r²SCAN run on La8SiSb5Bi2 in Fmmm, middle pair finished: density of states within about 0.4 eV of the Fermi level = 0.418 states/eV per atom, interaction energy of the pair (negative for attraction) = 0.027 eV
HISS run on Al6CuRu3 in C2, Fe on the Cu site, 1 of 4 replaced finished: density of states within about 0.4 eV of the Fermi level = 0.218 states/eV per atom
GAM run on La2RhSi3 in P6/mmm finished: density of states within about 0.4 eV of the Fermi level = 0.528 states/eV per atom
LDA run on Ni5PtSe8 in I-4m2, neutral missing Ni atom (4-fold site), calculated in a cell of 28 atoms finished: density of states within about 0.4 eV of the Fermi level = 0.590 states/eV per atom